Computed values

According to transition-state theory on RPBE//r2SCAN+rVV10, the etch step Br2(g) → Br (held as an anion, near the surface but with no covalent bond to it) + Br (on a further Ge and a further Ge), with the surface's Ge-Ge parted (the first reaction of Br2 near the Ge-Ge back bond of (*Ge)2GeBr2; once the site has reacted with 1 HBr) on Ge(100)(2×1) with two H atoms per dimer (one on each Ge) (in-plane cell area of 1.28 nm²) (remark: r2SCAN+rVV10 missed its lab check on barriers; another bond may react more easily) has a base-10 logarithm of the reaction rate in s⁻¹ per unoccupied site, starting from the gaseous reactant at 1 Torr and 25 °C of -9.1, a base-10 logarithm of the reaction rate in s⁻¹ per unoccupied site, starting from the gaseous reactant at 1 Torr and 250 °C of -4.4 and a base-10 logarithm of the reaction rate in s⁻¹ per unoccupied site, starting from the gaseous reactant at 1 Torr and 600 °C of -1.8.
According to transition-state theory on r2SCAN+rVV10, the ligand transfer F* + BBr3 → Br* + BFBr2, which hands Br to a top Si atom (originally bonded to 3 O and 1 F) on F-covered amorphous SiO2 (4.1 F atoms/nm²) (cell area 1.45 nm²) (remark: this method missed its lab check on barriers; one patch of a glass that a learned potential made; the surface is metastable, as it has a lower form) has a log10 of the rate per vacant site in s⁻¹ for barrier crossing from the gas phase, 1 Torr and 150 °C of -13.0, a log10 of the rate per vacant site in s⁻¹ for barrier crossing from the gas phase, 1 Torr and 250 °C of -10.5, a log10 of the rate per vacant site in s⁻¹ for barrier crossing from the gas phase, 1 Torr and 350 °C of -8.7, a log10(k/s⁻¹) from the adsorbed state at 150 °C of -6.8, a log10(k/s⁻¹) from the adsorbed state at 250 °C of -3.3 and a log10(k/s⁻¹) from the adsorbed state at 350 °C of -0.8.